Computed values

r2SCAN on r2SCAN+rVV10 geometries gives an I atom (bonded to Hf) of intact adsorbed HfI4 on Ru(0001)-(2×2) with 0.25 ML of O in hcp sites (θ = 0.99 nm⁻²) (remark: partly dissociated, with a bond stretched by over 18%; a bond of the surface opens) a ground-state Bader charge of I of -0.54 e, a Bader charge of I with the core hole (hole charge included) of 0.03 e and a screening electrons gained by the adsorbate with the core hole (Bader count, which overstates charge transfer) of 0.81. r2SCAN meta-GGA gives an In atom (bonded to 5 O; to 6 O without the defect; 2.79 Å from the defect) at an O vacancy holding one H (charge +1; as H on metal; the missing O was bonded to 2 In, 1 Ga and 1 Zn; nearest metals In at 2.0 Å, Zn at 2.2 Å, In at 2.8 Å, Ga at 3.3 Å and Ga at 3.5 Å) in amorphous InGaZnO4 (cooled at 270 K/ps) (remark: such values missed their lab check, which had only other elements; a learned potential made the glass; includes a lasting rearrangement of the glass) a ¹¹⁵In nuclear quadrupole coupling constant (C_Q) of -122 MHz and an asymmetry parameter of the nuclear quadrupole interaction of 0.86. HSE06 hybrid DFT predicts that cubic Au1 Li1 Mg1 Sn1 (space group F-43m, #216) (r2SCAN lattice parameters and atomic positions) (remark: the lattice has imaginary phonons at 295 K in one or more functionals) has an average carrier speed at the Fermi level of 10.4 ×10⁵ m/s. rev-vdW-DF2 predicts that the reaction MoI3* → MoI2* + I* on Si-terminated Mo3Si(110) has a Mo-I bond length in the transition state (breaking bond) of 4.18 angstrom, an absolute value of the transition-state imaginary frequency, frozen slab of 21 1/cm, a net Bader charge of the adsorbate at the transition state of -0.66 e and a zero-point energy correction to the forward activation energy of 0.00 eV. r2SCAN on r2SCAN+rVV10 geometries gives an In atom (in C2H8HfInO3; bonded to 2 C and 2 O) of the adsorbed product of the step Hf-O-H* + InMe3 → Hf-O-InMe2* + CH4 (earlier: HfCl4 binds at O-H and loses Cl as HCl, then H2O replaces the grafted group's Cl with OH, releasing HCl (three times)) on α-cristobalite SiO2(101) with 4.9 single silanols per nm² (coverage 0.61 per nm²) (remark: the product may have lower forms) a ground-state Bader charge of In of 1.39 e, a Bader charge of In with the core hole (hole charge included) of 1.79 e and a screening electrons gained by the adsorbate with the core hole (Bader count, which overstates charge transfer) of 0.11. r2SCAN+rVV10 gives a C atom (bonded to O and 2 C) of intact adsorbed acetylacetone (enol) on bare monoclinic ZrO2(-111) (coverage 0.75 per nm²) (remark: at best metastable, as a reacted form is lower) a bonded C–O distance of 1.32 angstrom, a minimum C–C bond length of 1.35 angstrom, a longest C-C bond distance of 1.50 angstrom and a height relative to the topmost heavy atom of the surface before adsorption of 1.8 angstrom. rev-vdW-DF2//r2SCAN+rVV10 gives the reaction Ru(tmm)(CO)3 → Ru(tmm)(CO)2* + CO* (Ru(tmm)(CO)3 = tricarbonyl(trimethylenemethane)ruthenium) at a full inhibitor layer of aniline (bound by aniline → C6H6N* + H*; 2.7 per nm²) on pristine NiSi(010) in the Pnma setting, where b is the smallest lattice parameter (1.13 nm² periodic slab model) (remark: not checked against measurements; from a constrained structure, not a true saddle; the slab has a lower form) a transition-state energy referenced to the reactants at infinite separation of 0.62 eV, an activation barrier from the adsorbed state of 1.29 eV and a ΔETS = ETS(with inhibitor) − ETS(without inhibitor), best site on each surface of 1.77 eV. rev-vdW-DF2 on r2SCAN+rVV10 geometries gives the reaction Si-N + CH3OH → Si-OCH3 + H-N of one molecule with one Si-N bond in amorphous silicon nitride with 20 at.% incorporated H (SiN:H, simulated as Si44N62H26) (at one 1.79 Å bond picked for a low transition state, with the attacked Si bonded to 1 H and 3 N, and the leaving N to 1 H and 2 Si at angles of 119° and 126° to the bond) (remark: the same calculation in r2SCAN+rVV10 missed its lab check on reaction energies; the glass is a bond-switching model; includes a lasting rearrangement of the glass) an energy change on reaction, starting from the free gas and the gas-free glass (negative when favoured) of -0.56 eV.